DFT results

ωB97M-V//ωB97X-D3(BJ) predicts that gaseous CoO(OH) (name: hydroxooxocobalt) (remark: not checked against measurements; the double hybrid and the other functionals disagree; spin-contaminated) has a vertical ionization potential of 10.70 eV. r2SCAN-D4/SMD//B3LYP-D4 with 12 explicit outer waters predicts that the proton dissociation step [Y(H₂O)₈]^3+ <=> [Y(OH)(H₂O)₇]^2+ + H^+ in water (remark: the same calculation in ωB97M-V/SMD missed its lab check; the method's mean absolute error on like measurements is 2.6 log units) has an acidity constant pK_a at 25 °C of 3.8. HSE gives Y_Mo in free-standing monolayer 2H-MoS₂ (remark: such sites, shapes and spins missed their lab check) a minimum Y–S distance for defect charge +1 of 2.62 Å, an atomic charge of Y by Bader partitioning, total charge +1 of 1.81 e, a minimum Y–S distance for defect charge 0 of 2.61 Å, an atomic charge of Y by Bader partitioning, total charge 0 of 1.80 e, a minimum Y–S distance for defect charge -1 of 2.60 Å and an atomic charge of Y by Bader partitioning, total charge -1 of 1.78 e. ωB97M-V//ωB97X-D3(BJ) gives the reaction PdOBr(g) + e⁻ → PdO(g) + Br⁻(g) (remark: not checked against measurements) a thermochemical threshold Eth(0 K) of -0.97 eV. r2SCAN+rVV10 predicts that the reaction La-O + H2O → La-OH + H-O of one molecule with one La-O bond in non-crystalline La₂Si₂O₇ (product state at one 2.16 Å bond chosen for a low-energy transition state, attacked La bonded to 6 O, leaving O bonded to 3 La at 127° and 138° to that bond) (remark: a learned potential made the glass; other bonds change too; the attacked bond doesn't fully break) has a separation between the La under attack and the departing O of 2.44 Å, a La(attacked)–O(molecule) distance of 2.34 Å, a r(O_mol···H_transferred) of 2.98 Å and a distance between the leaving O and the transferred H of 0.98 Å. HISS predicts that a-In-Ga-Zn-O (In:Ga:Zn = 2:1:1) containing an H_i defect (number of atoms: 171, sample index: 6) (remark: a learned potential made the glass; not checked against measurements) has a (+1/-1) CTL below the CBM (minimum-energy site for each charge, hydridic H only at -1) of -0.81 eV and an energy of the conduction band minimum relative to the (+1/-1) transition level, between each charge state's most favourable site of -0.80 eV. transition-state theory on r2SCAN+rVV10 predicts that MoO2Cl2 adsorbed on a full inhibitor layer of benzotriazole (bound by benzotriazole + OH* → C6H4N3* + H2O; 2.1 per nm²) on amorphous SiO₂ surface with an OH density of 4.1 nm⁻² (1.45 nm² periodic slab model) (remark: not checked against measurements; one patch of a glass that a learned potential made; the slab has a lower form; with estimated vibrations) has a molecular desorption activation energy from the local Arrhenius slope at 400 °C of 1.12 eV, a log10 of the prefactor of molecular desorption in s⁻¹ at 400 °C of 17.3, a common logarithm of k_des in s⁻¹ for the molecularly adsorbed species leaving intact at 250 °C of 6.5, a common logarithm of k_des in s⁻¹ for the molecularly adsorbed species leaving intact at 400 °C of 8.9 and a common logarithm of k_des in s⁻¹ for the molecularly adsorbed species leaving intact at 550 °C of 10.4. rev-vdW-DF2 gives Al(C₂H₅)₂(CH₃) on Al-terminated Al₃Ti(110) (remark: this method missed its lab check on binding energies; some starts fell apart, so it may be short-lived) a G_ads (harmonic), 10 Pa, 200 °C of 0.38 eV, a G_ads (harmonic), 10 Pa, 300 °C of 0.68 eV and a G_ads (harmonic), 10 Pa, 400 °C of 0.98 eV. r²SCAN gives an O atom (bonded to 4 Zn; 2.58 Å from the defect) at an O vacancy holding two H (charge 0; as two H on metals; the missing O was bonded to 2 In and 2 Zn; nearest metals Zn at 2.1 Å, Zn at 2.2 Å, In at 2.2 Å, In at 2.5 Å and Zn at 3.5 Å) in amorphous In-Ga-Zn oxide (In:Ga:Zn = 1:1:2) (remark: not checked against measurements; a learned potential made the glass; with the core hole its sign may differ) an O 1s BE shift (initial state only) vs. mean O BE of the defect-free film of 0.13 eV and an initial-state ΔBE(O 1s) vs. the same atom without the defect of 0.04 eV. transition-state theory on optB88-vdW//r2SCAN+rVV10 gives the reaction [C6H4N3]* + Ru(EtCp)2 → EtCp* + [C6H4N3]Ru(EtCp)* (Ru(EtCp)2 = bis(ethylcyclopentadienyl)ruthenium) at a full inhibitor layer of benzotriazole (bound by benzotriazole → C6H4N3* + ½ H2; 4.7 per nm²) on bare Cu(111) (1.48 nm² cell, gas at 10 Pa) (remark: not checked against measurements; a surface atom is drawn up, over an unknown barrier; from a constrained structure, not a true saddle; with estimated vibrations) a log10 k_fwd (k_fwd in s⁻¹, adsorbed reactant) at 250 °C of -43.8. HSE06 (partly with r2SCAN force constants) + T-matrix and Boltzmann transport gives Be on Ga's site in beta-Ga2O3 (C2/m) (tetrahedral Ga site, charge -1, no free-carrier scattering, averaged over directions) (remark: the same calculation in r2SCAN missed its lab check on dopants that give free carriers; the defect's scattering is probably a little low; the change in the bonds probably reaches beyond the atoms calculated) a 300 K lattice thermal conductivity at a defect density of 1E17 cm-3 of 16.2 W m-1 K-1, a κL at 300 K with 1 × 10¹⁸ defects/cm³ of 16.2 W m-1 K-1, a κ_lat(300 K) at a defect concentration of 1×10¹⁹ cm⁻³ of 16.1 W m-1 K-1, a κph (T = 300 K, N_def = 1 × 10²⁰ cm⁻³) of 15.0 W m-1 K-1 and a phonon thermal conductivity at 300 K and a defect density of 1 × 10²¹ cm⁻³ of 10.7 W m-1 K-1. LAK ΔSCF on r2SCAN geometries gives an O atom (neighbours Ga at 1.96 Å (which has 5 O), In at 2.19 Å (6 O), In at 2.19 Å (5 O), In at 2.32 Å (7 O); 3.99 Å from the defect) at an O vacancy holding one H (charge -1; as H on metal; the missing O was bonded to 3 In and 1 Zn; nearest metals Ga at 1.7 Å, In at 1.7 Å, In at 2.5 Å, In at 2.9 Å and Zn at 3.2 Å) in amorphous multicomponent oxide with In, Ga and Zn cations in a mole ratio of 4:1:1 (remark: not checked against measurements; a learned potential made the glass; metals trap two of the electrons, and in HSE06 such forms are almost never as stable as charge +1; without the cell's charged background, about 0.2 eV higher per unit of positive charge) an oxygen 1s core-level binding energy minus its mean value in the film without defects of -0.46 eV. r²SCAN gives an H atom (neighbours Zn at 1.74 Å (which has 3 O), Zn at 1.85 Å (4 O), In at 2.13 Å (6 O); nearest O at 2.18 and 2.34 Å) with the most spin in its sphere at interstitial H (charge 0; as H on metal; nearest metals Zn at 1.7 Å, Zn at 1.9 Å, In at 2.1 Å, In at 2.7 Å and Zn at 3.1 Å) in amorphous ternary oxide containing indium and zinc in a mole ratio of 1 to 3 (remark: a learned potential made the glass; the structure isn't a minimum in HSE06; this form is never the stable one in HSE06) an integrated s spin density within the atom's PAW sphere of 0.168 electrons. B3LYP-D4/C-PCM with no outer waters predicts that C₃H₅O₃⁻ in water (singlet, protonated at alcohol O; ligand, in any protonation state: L-lactate) has a highest harmonic vibrational frequency of 3567 cm^-1. HSE06-D3(BJ)//r2SCAN+rVV10 gives the etch step (*N)2SiF2 + H(g) → (*N)SiHF2 + *N• (H• breaking the Si-N back bond, from the Si side; once the site has reacted with 1 HF; the site also has a dative bond to *NH2) on β-Si3N4(0001) with 6.0 NH2 and 6.0 NH per nm² (1.50 nm² cell) (remark: not checked against measurements) an initial-state adsorption energy E_ads (negative values indicate binding) of -0.01 eV and a ΔE_rxn (separated reactants → product) of 0.51 eV. scalar-relativistic MP2 predicts that an isolated pair of neutral Mn and W atoms (lowest electronic state found, relative to the separate atoms) (remark: not checked against measurements; lacks spin-orbit coupling, which matters here) has an interaction potential at an internuclear distance of 1 Å of 116.9 eV, an interaction potential at an internuclear distance of 1.1 Å of 64.42 eV and an interaction potential at an internuclear distance of 2 Å of 0.550 eV.